Calculated properties

hybrid DFT (HSE06) gives Cs2MoOBr5 (I4mm, #107) (+1.5% biaxial strain in the (001) plane) a largest spin moment on one atom of 0.482 μB, an energy relative to the unstrained cell of 0.545 meV/atom and a mean in-plane stress, positive in tension of 0.151 GPa.

BLYP+SOC predicts that NaIrF6 (R-3) has a largest spin moment on one atom of 0.785 μB and a largest orbital moment on one atom, in size of 0.316 μB.

DFT (r2SCAN) predicts that NaRuF6 (R-3, #148) (+1% biaxial strain in the (0001) plane, other dimensions held) has a largest spin moment on one atom of 1.842 μB, an energy relative to the unstrained cell of 0.159 meV/atom and a mean in-plane stress, positive in tension of 0.168 GPa.

optB86b-vdW gives NaMoIn2F6 (Fm-3m, #225) a largest spin moment on one atom of 2.577 μB.